Calculated properties

crystal	case	method	remark	result
the gas-phase reaction SnF4 + H2S → SnF3(SH) + HF	-	PBE0-D3(BJ)	-	magnitude of the transition state's imaginary frequency 815 cm-1; S-H distance in the transition state (breaking bond) 1.591 Å; Sn-F distance in the transition state (breaking bond) 2.096 Å; F-H distance in the transition state (forming bond) 1.214 Å; Sn-S distance in the transition state (forming bond) 2.538 Å
a-Al₂O₃ (7.2 OH/nm²)	inhibitor layer of (dimethylamino)dimethyl(octyl)silane (bound by SiMe2(nOct)(NMe2) + H* → SiC10H23* + C2H7N), 1.11 nm² cell	ωB97M-V//r2SCAN+rVV10	r2SCAN+rVV10 missed its lab check on layers' densities and losses; one patch of a glass that a learned potential made; the slab has a lower form	reaction energy per added molecule (from 0 to 0.9 per nm²) -1.73 eV; reaction energy per added molecule (from 0.9 to 1.8 per nm²) -1.37 eV; reaction energy per added molecule (from 1.8 to 2.7 per nm²) -1.38 eV; reaction energy per added molecule (from 2.7 to 3.6 per nm²) -0.87 eV
(101) face of alpha-cristobalite SiO₂ carrying 4.9 hydroxyls per square nanometre as single silanols	surface O atom (bonded to H and Si, and to Hf of the adsorbate; level with the adsorbate-free surface's top heavy atom) beside the adsorbed product of the step Hf-O-H* + GaMe3 → Hf-O-GaMe2* + CH4 (earlier: HfCl4 binds at O-H and loses Cl as HCl, then H2O replaces the grafted group's Cl with OH, releasing HCl (three times)), coverage 0.61 per nm²	PBEsol ΔSCF on r2SCAN+rVV10 geometries	its lab check passed, but had no case like this; the product may have lower forms	core-level O 1s binding energy (from the vacuum level of the adsorbate-free surface, calibrated to one measured line) 539.56 eV; core-level O 1s binding-energy shift (relative to the substrate's own line) 1.62 eV
gaseous Co(Me-amd)2	Me-amd: N,N'-dimethylacetamidinate	ωB97M-V//PBE0-D3(BJ)	a ground state's spin is unsure	ground-state spin multiplicity 4
SbH₂⁻ + SH channel of dissociative attachment to SbH₂(SH) in the gas phase	-	ωB97M-V//ωB97X-D3(BJ)	not checked against measurements	thermochemical threshold energy at 0 K 1.17 eV
CHNH₂ on Si-terminated Mo₃Si(110)	-	RPBE//rev-vdW-DF2	the same calculation in rev-vdW-DF2 missed its lab check	formation energy (against CH4(g), NH3(g) and H2(g)) 1.64 eV
rock-salt magnesia	Bi incorporated on the Mg sublattice, charge +1	r2SCAN + T-matrix	not checked against measurements; the defect's scattering is probably a little low; a weak resonance can come from the cell's size	resonant phonon-scattering frequency 3.2 THz
surface reaction Ru(C₂H₅)(CO)_ads → Ru(CO)_ads + C₂H₅_ads over Ru(0001)	-	RPBE//rev-vdW-DF2	this method puts whole depositions too far uphill	reaction energy (each species adsorbed separately) 0.33 eV
Si dangling bond (two O neighbors and one Si neighbor) near the interface between SiO₂ and Si₀.₇₅Ge₀.₂₅(110) pseudomorphically strained to Si	1.4 Å into the amorphous SiO2 from interface 1	HSE06	one site in one model	net spin moment (charge state 0) 1 μB; length of the Si atom's shortest bond, to O (charge state 0) 1.623 Å; intrinsic atomic orbital (IAO) charge of the Si atom (charge state 0) 1.03 e; largest Hirshfeld spin of one atom, on Si (charge state 0) 0.56 μB
O site occupied by F in a stack of amorphous SiO₂ between two Ru(0001) contacts with an extra 1.1 O per nm²	4.6 Å from the electrode's outer plane at interface 1, in the amorphous SiO2, at a site bonded to 2 Si, 10.5×10¹³ per cm²	LAK	one site in one model; includes a wider rearrangement of the stack; not checked against measurements	formation energy at the electrode's Fermi level (against F2 molecules and O2 molecules) 1.96 eV
gas-phase reaction ZnMe(NHiPr) → ZnMe + NHiPr	-	ωB97M(2)//PBE0-D3(BJ)	not checked against measurements	bond dissociation enthalpy at 298 K 337.1 kJ/mol
aqueous conversion of [Ni(NH2O)(H2O)5]⁺ (octahedral, triplet, ligand bound by 1 amine N) to [Ni(NH2O)(H2O)4]⁺ (octahedral, triplet, ligand bound by 1 O on N and 1 amine N)	balanced by liquid water; ligand, in any protonation state: hydroxylamine	LC-ωPBE-D3(BJ)/SMD//B3LYP-D4 with no outer waters	not checked against measurements	standard Gibbs energy change at 25 °C -2.9 kJ/mol
palladium (110) surface, bare before adsorption, with 18.7 × 10¹⁴ Cl atoms/cm² adsorbed	removal of one surface atom as Pd(g), 0.86 nm² cell	rev-vdW-DF2//r2SCAN+rVV10	not checked against measurements; a rebuilt layer, which a real surface needn't reach; an upper bound; its electronic state is in doubt; r2SCAN+rVV10's magnetism here may be an artefact	removal energy (at the easiest site found, with any ligands taken from the surface) 3.91 eV
gaseous Mo(SiH3)F5	name: pentafluoro(silyl)molybdenum	r2SCAN-D4//ωB97X-D3(BJ)	not checked against measurements	vertical ionization energy 10.25 eV; adiabatic ionization energy (the cation is rearranged) 7.00 eV; vertical electron affinity 2.45 eV; adiabatic electron affinity 3.31 eV; anion vertical detachment energy 3.86 eV
non-crystalline InGaZnO₄	O atom (bonded to 3 In and 1 Zn; 3.31 Å from the defect) at an O vacancy holding one H (charge +1; as H on metal; the missing O was bonded to 1 In and 2 Ga; nearest metals Ga at 1.9 Å, Ga at 2.1 Å, In at 2.3 Å, Zn at 2.8 Å and Zn at 3.1 Å)	r2SCAN	not checked against measurements; a learned potential made the glass; includes a lasting rearrangement of the glass; without the cell's charged background, about 0.2 eV higher per unit of positive charge; with the core hole its sign may differ	initial-state O 1s binding-energy shift (relative to its element's mean in the defect-free film) -0.23 eV; initial-state O 1s binding-energy shift (relative to the same atom without the defect) 0.04 eV
aqueous oxidation of the Ge-Si bond of GeH-Si at a corner of a ten-atom cage cut from silicon and capped with H, as on a (111) face, with Si elsewhere (a cluster model of SiGe) by H2O2	3 further explicit waters, etchant at 1 mol/L, multistep oxidation	PBE0-D3(BJ)/SMD//B3LYP-D4	this method missed its lab check; the change with temperature is unreliable; ωB97M-V's barriers for Ge and SiGe are far above those from measured etch rates	log10 of the Eyring rate per bond in s⁻¹ (80 °C, 1 mol/L of etchant) -4.9